Computed values

Task: estimate the optB88-vdW//r2SCAN+rVV10 result for the reaction Ge-H* + Ru(EtCp)2 → Ge-Ru(EtCp)* + EtCpH (Ru(EtCp)2 = bis(ethylcyclopentadienyl)ruthenium) on H-terminated Si0.5Ge0.5(100)-(2×1) (one H per dimer atom) (surface cell area 1.22 nm²) (remark: not checked against measurements; one random arrangement of the alloy).
Answer: final-state energy with products adsorbed, relative to reactants at infinite separation 0.10 eV, E(separated products) − E(separated reactants) 1.48 eV, overall energy change from isolated reactants to isolated products (with annealing of the surface) 1.38 eV and desorption energy E_des of the gas-phase product 1.38 eV

Task: estimate the HSE06-D3(BJ)//r2SCAN+rVV10 result for the reaction [C2H5O]* + MoO2Cl2 → Cl* + [C2H5O]MoO2Cl at a full inhibitor layer of ethanol (bound by EtOH + OH* → C2H5O* + H2O; 3.4 per nm²), less one molecule per cell, on amorphous MoO3 surface bearing 4.1 OH groups per square nanometer, a model of the native oxide on Mo metal (surface cell area 1.46 nm²) (remark: not checked against measurements; in the adsorbed product the ligand only bridges to the surface; one patch of a glass that a learned potential made).
Answer: final-state energy with products adsorbed, relative to reactants at infinite separation -0.70 eV

Task: estimate the optB88-vdW//r2SCAN+rVV10 result for the reaction [C4H9S]* + MoO2Cl2 → Cl* + [C4H9S]MoO2Cl at a full inhibitor layer of butanethiol (bound by BuSH + OH* → C4H9S* + H2O; 5.7 per nm²), less one molecule per cell, on wurtzite-structure (B4) CoO(0001) with 5.7 bridging OH per nm², standing in for the native oxide of cobalt (surface cell area 1.40 nm²) (remark: not checked against measurements; its electronic state is in doubt; other bonds change too; this method nearly closes the oxide's gap).
Answer: final-state energy with products adsorbed, relative to reactants at infinite separation -0.53 eV

Q: What does rev-vdW-DF2//r2SCAN+rVV10 give for the reaction [C12H28NSi]* + Mo(CO)6 → [C12H28NSi]Mo(CO)5* + CO at a full inhibitor layer of (dimethylamino)dimethyl(octyl)silane (bound by SiMe2(nOct)(NMe2) → SiC12H28N* + ½ H2; 2.6 per nm²) on bare Mo(110) (1.54 nm² cell) (remark: not checked against measurements)?
A: The final-state energy with products adsorbed, relative to reactants at infinite separation is 0.38 eV and the E(separated products) − E(separated reactants) is 0.53 eV.

Q: What does optB88-vdW//r2SCAN+rVV10 give for the reaction Co(CO)3(NO) → Co(CO)3* + NO* on bare Ru(0001) (1.01 nm² cell) (remark: not checked against measurements)?
A: The final-state energy with products adsorbed, relative to reactants at infinite separation is -3.47 eV.

Q: What does rev-vdW-DF2//r2SCAN+rVV10 give for the reaction MoOCl4 → MoOCl3* + Cl* on TiC(100) (clean surface) (surface cell area 1.21 nm²) (remark: not checked against measurements)?
A: The final-state energy with products adsorbed, relative to reactants at infinite separation is -3.67 eV.

Task: estimate the rev-vdW-DF2//r2SCAN+rVV10 result for the reaction Ru(dmbd)(CO)3 → Ru(dmbd)(CO)2* + CO (Ru(dmbd)(CO)3 = tricarbonyl(2,3-dimethylbutadiene)ruthenium) on a-HfO2 slab with 6.7 surface OH per nm² (surface cell area 1.19 nm²) (remark: not checked against measurements; one patch of a glass that a learned potential made).
Answer: overall energy change from isolated reactants to isolated products (with annealing of the surface) 0.56 eV

Q: What does r2SCAN+rVV10 give for the reaction Ru(EtCp)* + H2 → RuH* + EtCpH on TiN(111), with a full layer of O in the places of the next N, and H on one O in three, carrying the product of O-H* + Ru(EtCp)(NC4H4) → O-Ru(EtCp)* + pyrrole (0.93 nm² cell) (remark: not checked against measurements; the precursor's own reaction is doubtful)?
A: The E(separated products) − E(separated reactants) is 2.76 eV.

Q: What does optB88-vdW//r2SCAN+rVV10 give for the reaction Mo(MeCp)(CO)2(NO) → Mo(MeCp)(CO)(NO)* + CO (Mo(MeCp)(CO)2(NO) = dicarbonyl(methylcyclopentadienyl)(nitrosyl)molybdenum) at a full inhibitor layer of (dimethylamino)trimethylsilane (bound by SiMe3(NMe2) + H* → SiC3H9* + C2H7N; 2.8 per nm²), less one molecule per cell, on a-SiO2 slab with 4.1 surface OH per nm² (surface cell area 1.45 nm²) (remark: not checked against measurements; one patch of a glass that a learned potential made; the slab has a lower form)?
A: The final-state energy with products adsorbed, relative to reactants at infinite separation is 0.65 eV and the E(separated products) − E(separated reactants) is 0.88 eV.

Q: What does r2SCAN+rVV10 give for the reaction Ru(tmm)(CO)3 → Ru(tmm)(CO)2* + CO* (Ru(tmm)(CO)3 = tricarbonyl(trimethylenemethane)ruthenium) at a full inhibitor layer of aniline (bound by aniline → C6H6N* + ½ H2; 3.7 per nm²) on clean Cu(110) surface (surface cell area 1.08 nm²) (remark: not checked against measurements)?
A: The final-state energy with products adsorbed, relative to reactants at infinite separation is -0.03 eV.

Q: What does r2SCAN+rVV10 give for the reaction Ru(tmm)(CO)3 → Ru(tmm)(CO)2* + CO (Ru(tmm)(CO)3 = tricarbonyl(trimethylenemethane)ruthenium) at a full inhibitor layer of butanethiol (bound by BuSH + NH2* → C4H9S* + NH3; 3.4 per nm²), less one molecule per cell, on NH2/H-terminated Si(100)-(2×1) (one of each per dimer, all NH2 on the same side of the dimer row) (surface cell area 1.18 nm²) (remark: not checked against measurements)?
A: The final-state energy with products adsorbed, relative to reactants at infinite separation is 1.11 eV.

Q: What does r2SCAN+rVV10 give for the reaction Ta(NMe2)5 → Ta(NMe2)4* + NMe2* (Ta(NMe2)5 = pentakis(dimethylamido)tantalum) at a full inhibitor layer of aniline (bound by aniline → C6H6N* + ½ H2; 2.7 per nm²), less one molecule per cell, on bare W(110) (1.48 nm² cell) (remark: not checked against measurements; a product has no bond to the surface, and might desorb)?
A: The final-state energy with products adsorbed, relative to reactants at infinite separation is -0.19 eV.

Task: estimate the rev-vdW-DF2//r2SCAN+rVV10 result for the reaction N-H* + MoO2Cl2 → N-MoOCl2(OH)* on θ-TaN(0001) slab with a complete layer of NH sitting where the next N atoms would be (surface cell area 0.89 nm²) (remark: not checked against measurements; a structure isn't fully relaxed; its electronic state is in doubt).
Answer: annealed-surface reaction energy, separated reactants to adsorbed products -1.15 eV

Task: estimate the ωB97M-V//r2SCAN+rVV10 result for the reaction [C9H21NO3Si]H* + HfCl4 → [C9H21NO3Si]HfCl3* + HCl at a full inhibitor layer of (3-aminopropyl)triethoxysilane (bound by APTES → SiC9H22NO3* + H*; 1.7 per nm²), less one molecule per cell, on non-crystalline Si3N4 with 4.3 surface NH2 and 4.3 surface NH per square nanometer (surface cell area 1.16 nm²) (remark: not checked against measurements; its edge-sharing tetrahedra may be unusually reactive; one patch of a glass that a learned potential made; the slab has a lower form).
Answer: E(separated products) − E(separated reactants) -0.38 eV

Task: estimate the HSE06-D3(BJ)//r2SCAN+rVV10 result for the reaction Ru(cymene)(chd·H)* + H2 → Ru(chd·H)(H2)* + cymene (with the co-reactant's H-H bond parted) on amorphous Ta2O5 surface with 4.7 OH per nm², after Ru(cymene)(chd) adsorption via H transfer from O-H* to chd, giving O-Ru(cymene)(chd·H)* (surface cell area 1.27 nm²) (remark: not checked against measurements; one patch of a glass that a learned potential made; the slab has a lower form).
Answer: final-state energy with products adsorbed, relative to reactants at infinite separation -0.07 eV, E(separated products) − E(separated reactants) 1.20 eV and desorption energy E_des of the gas-phase product 1.27 eV

Task: estimate the r2SCAN+rVV10 result for the reaction [C4H9S]* + MoCl5 → Cl* + [C4H9S]MoCl4 at a full inhibitor layer of butanethiol (bound by BuSH → C4H9S* + ½ H2; 6.5 per nm²), less one molecule per cell, on NiAl(110) (clean surface) (surface cell area 0.92 nm²) (remark: not checked against measurements; the reference layer relaxed to a lower form).
Answer: E(separated products) − E(separated reactants) -0.38 eV

Q: What does RPBE//r2SCAN+rVV10 give for the reaction Ru(acac)3 → Ru(acac)2* + acac* (Ru(acac)3 = tris(acetylacetonato)ruthenium) on clean Pt(111) surface (surface cell area 1.67 nm²) (remark: not checked against measurements; a structure isn't fully relaxed; its electronic state is in doubt)?
A: The annealed-surface reaction energy, separated reactants to adsorbed products is 2.27 eV.

Q: What does r2SCAN+rVV10 give for the reaction CCTBA → C12H9Co2O6* + H* (by C-H scission; CCTBA = dicobalt hexacarbonyl tert-butylacetylene) on clean Co(0001) surface (surface cell area 1.47 nm²) (remark: not checked against measurements)?
A: The final-state energy with products adsorbed, relative to reactants at infinite separation is -5.08 eV.

Q: What does ωB97M-V//r2SCAN+rVV10 give for the reaction C2H3O2* + H2 → AcOH + H* at a full inhibitor layer of acetic acid (bound by AcOH + OH* → C2H3O2* + H2O; 3.4 per nm²) on amorphous WO3, OH coverage 4.1 nm⁻² (native WOx model) (surface cell area 1.46 nm²) (remark: r2SCAN+rVV10 missed its lab check on layers' densities and losses; one patch of a glass that a learned potential made; other bonds change too; the reference surface relaxed to a lower form)?
A: The E(separated products) − E(separated reactants) is 0.71 eV.

Q: What does ωB97M-V//r2SCAN+rVV10 give for the reaction [C8H17O3P]H* + MoO2Cl2 → [C8H17O3P]MoO2Cl* + HCl at a full inhibitor layer of octylphosphonic acid (bound by OctPO3H2 → OctPO3H2*; 4.5 per nm²) on a-Al2O3 slab with 7.2 surface OH per nm² (surface cell area 1.11 nm²) (remark: not checked against measurements; a chelated product may be lower; one patch of a glass that a learned potential made; the reference layer relaxed to a lower form; the slab has a lower form)?
A: The E(separated products) − E(separated reactants) is 0.92 eV.